Simulation summary

Formula & Symmetry & System & Method & Remark & Result \\
\hline
amorphous phase of In-Ga-Zn-O with 5:1:6 cation stoichiometry & - & Zn atom (neighbours O at 1.95, 1.98 and 1.99 Å; H at 1.74 Å; nearest metal Zn at 2.75 Å; 1.74 Å from the defect) at an O vacancy holding one H (charge +1; as H on metal; the missing O was bonded to 3 In and 1 Zn; nearest metals Zn at 2.0 Å, In at 2.3 Å, In at 2.4 Å, In at 2.8 Å and In at 2.8 Å) & LAK ΔSCF on r2SCAN geometries & not checked against measurements; a learned potential made the glass; without the cell's charged background, about 0.2 eV higher per unit of positive charge & E$_{B}$(Zn 2p) − ⟨E$_{B}$(Zn 2p, defect-free film)⟩ 0.45 eV \\
zinc blende gallium(III) arsenide & - & (Ga$_\text{As}$ + Si$_\text{As}$) complex, charge +1, spin 1, about Cs symmetry, nucleus: Ga with 3 As at 2.42 to 2.45 Å and 1 Ga at 2.55 Å, 2.55 Å from the atom with the most spin, mean of 2 alike & HSE06 hybrid DFT & the ground state is unsure; the isotropic part lacks core polarization & isotropic hyperfine parameter a(⁶⁹Ga) 41.1 MHz; ⁶⁹Ga anisotropic hyperfine parameter b (A∥ = a + 2b) 29.2 MHz \\
beta-gallia & C2/m & point defect Mn$_\text{Ga}$, octahedral Ga site, charge +1, 3 unpaired electrons, no free-carrier scattering, 1e20 defects/cm³, averaged over directions & HSE06 (partly with r2SCAN force constants) + T-matrix and Boltzmann transport & the same calculation in r2SCAN missed its lab check on dopants that give free carriers; leaves out scattering by the defect's spin or reorientation & phonon thermal conductivity at 300 K with the defect's mass mismatch but unchanged force constants 16.2 W m-1 K-1 \\
(101) twin boundary in monoclinic HfO$_{2}$ with Zr substituted on a Hf site & - & charge 0, one solute atom per 0.82 nm² & r2SCAN meta-GGA & not checked against measurements & Rice-Wang ΔW$_{sep}$ per solute, most favorable free-surface site on either side of the fracture (< 0 embrittling) -0.05 eV; ΔW$_{sep}$ per unit area with the solute on its preferred fracture surface, at the most stable site -0.01 J/m²; segregation energy at the free surface for the solute in its preferred site on either fracture surface, zero at a substitutional site in bulk HfO$_{2}$ (negative = segregates) -0.10 eV \\
amorphous phase of In-Ga-Zn-O with 3:1:1 cation stoichiometry & - & In atom (with a share of the trapped electrons; neighbours O at 2.12, 2.13, 2.27 and 2.38 Å; nearest metal Ga at 2.76 Å; 1.62 Å from the defect) at an O vacancy (charge 0; the missing O was bonded to 2 In and 1 Ga; nearest metals In at 1.6 Å, Ga at 1.7 Å, In at 2.2 Å, In at 3.1 Å and Zn at 3.5 Å) & LAK ΔSCF on r2SCAN geometries & not checked against measurements; a learned potential made the glass & E$_{B}$(In 3d) − ⟨E$_{B}$(In 3d, defect-free film)⟩ -0.18 eV \\
OH-terminated α-Al$_{2}$O$_{3}$(0001) with a bridging-OH coverage of 15.3 per nm² & - & reaction O-AlEt2* + OH → O-AlEt(OH)* + Et (ligand's substitution by a radical; following O-H* + AlEt3 → O-AlEt2* + C2H6; the grafted Al is bonded to one O and one OH of the surface), 1.37 nm² cell & r2SCAN+rVV10 & an electron probably moves on adsorption; the surface has already gained unpaired spins & ZPE shift of the initial-state adsorption energy (before reaction) 0.10 eV \\
MoP (molybdenum monophosphide) & P$\bar{6}$m2 & vacancy-mediated Mn diffusion, on Mo's site, paired with a vacancy of Mo & PBEsol on r2SCAN geometries & - & magnetic moment of the manganese atom in the minimum-energy configuration 1.74 Bohr magnetons \\
bare Cu(100) slab & - & one impact of a neutral 25 eV Ar atom, incident along the normal, aimed at a point 0.1 Å from the highest Cu atom, on a line that passes 0.10 Å from Cu at the top and 1.69 Å from Cu 1.8 Å below the top, slab at 0 K, depths below the host's highest atom, negative above it & r2SCAN molecular dynamics & one trajectory, not a mean & slab kinetic energy at 1.2 fs 0.00 eV; slab kinetic energy at 7.1 fs 0.00 eV; slab kinetic energy at 13 fs 0.00 eV; slab kinetic energy at 19 fs 0.01 eV; slab kinetic energy at 25.5 fs 1.40 eV; slab kinetic energy at 27 fs 3.82 eV \\